First-principles data

With TPSS, we obtain for Mg₄GeSe₅ in No. 87 ((001) biaxial strain, ε = +1%) a calculated minimum direct band gap of 1.538 eV.

Calculations on BaSrCu₂S₂F₂ in No. 99 with DFT-PBEsol yield a bulk elastic modulus of 73 GPa.

Calculations on HfZr₂TiO₈ in No. 121 ((001) biaxial strain, ε = -1%) with GW (G0W0 from r²SCAN) yield a calculated E_gap of 5.64 eV.

Calculations on Hf₂S in No. 194 (+2.4% [11-20] uniaxial strain) with DFT-PBEsol yield a softest optical mode frequency at q = 0 (negative if unstable) of 74.39 cm-1.

With DFT-PBEsol, we obtain for HfSiS₄ in No. 141 a volume of 20.5 Å3/atom.

With DFT-HSE06, we obtain for HfPdAgSn in F-43m a calculated E_gap of 0.00 eV.

Calculations on RbLi₂As in No. 166 with DFT (LDA) yield a hole effective mass (harmonic mean over directions) of 0.283 m_e.

Calculations on Sc6InGaN8 in R3m with DFT-r2SCAN (remark: without LO-TO splitting) yield a highest phonon wavenumber at q = 0 (without LO–TO splitting) of 671 cm-1.

Calculations on PdAl₃ in No. 11 with DFT-r2SCAN yield a λ_e-ph of 0.391 and an electronic mean free path ℓ at 300 K of 10.74 nm.

Calculations on MnIrBr₆ in No. 148 with PET-OMat-S (machine-learned potential) yield a polycrystalline shear modulus in the Voigt-Reuss-Hill approximation of 13.79 GPa, a Hill Young's modulus E_H of 34.39 GPa, a C11 of 32.25 GPa, a C12 of 9.59 GPa, a C13 of 18.72 GPa and a C33 of 61.92 GPa.

With DFT-r2SCAN, we obtain for InSnCu₄ in No. 216 (cell parameters taken from InNbCu₄) a calculated E_gap of 0.00 eV.

With DFT-PBEsol, we obtain for NiAgCu₂ in No. 119 a formation energy of 0.14 eV atom⁻¹.

With MACE-MPA-0 (machine-learned potential), we obtain for In₃Au₃AlAs₇ in No. 160 a formation energy of -0.04 eV atom⁻¹.

With HSEsol, we obtain for TaNbRuN₃ in No. 38 a calculated E_gap of 0.00 eV.

Calculations on MgZnO₂ in No. 166 (under +1.8% shear between [0001] and [11-20]) with DFT-r2SCAN yield a ⟨d_NN⟩ of 2.096 angstrom, a shortest Zn–X distance (X in the first shell) of 2.118 angstrom and a largest Zn–ligand distance in the first coordination shell of 2.164 angstrom.

Calculations on Sc₂GeSe₄ in No. 12 with DFT-PBEsol (remark: doubtful) yield an ε_s of 45.1.